When trigonal Ta9Au8C6 (P-3) is calculated with DFT (r2SCAN), the formation energy is -0.36 eV atom⁻¹.

When rhombohedral NaLi2In3Rh4F24 (R-3) is calculated with DFT (r2SCAN), the formation energy is -2.39 eV atom⁻¹.

We ran r²SCAN+rVV10 on triclinic LiLaMo6Se6S2 (P1) and found that its bulk modulus B is 83 GPa.

We ran hybrid DFT (HSE06) on monoclinic Na2TiMoO6 (C2) and found that its calculated minimum direct energy gap is 4.18 eV.

We ran an optimally tuned hybrid on monoclinic Ti(HPO4)2·H2O (P21/c) and found that its calculated electronic band gap is 6.47 eV.

We ran DFT (r2SCAN) on hexagonal Lu2O2S (P63/mmc) and found that its mass density is 8.93 g cm⁻³, its energy relative to competing phases is -92 meV per atom and its E_coh is 6.91 eV atom⁻¹. Measurements on Lu2O2S (P-3m1) find a density of 8.9 g/cm³.

We ran hybrid DFT (HSE06) on tetragonal NaTl4In5Se10 (I4/m) and found that its calculated electronic band gap is 1.51 eV.

When tetragonal Na2CuSbS4 (I-4) is calculated with hybrid DFT (HSE06), the average volume per atom is 24.7 Å^3/atom.

We ran hybrid DFT (HSE06) on orthorhombic KLaSiO4 (Pnma) and found that its formation energy is -3.01 eV atom⁻¹.

We ran DFT (r2SCAN) on cubic MnCoNiGe (111) (F-43m) and found that its E_surf is 2.08 J/m².

When rhombohedral ScSbO3 (R3m) is calculated with hybrid DFT (HSE06), the formation energy is -2.44 eV atom⁻¹.

When Nb7Pd14PtAu5 (Cm) is calculated with DFT (r2SCAN), the total magnetic moment per atom is 0.00 μB/atom.